Simulation summary

Eu7Co4InGa12 in P4/m by PBE+U => net moment 2.11 μB/atom
SnReS4 in P2/m, under 6 GPa pressure by r²SCAN+rVV10 => longest distance from Sn to its first shell of neighbours 2.565 Å, change in volume -10.11 %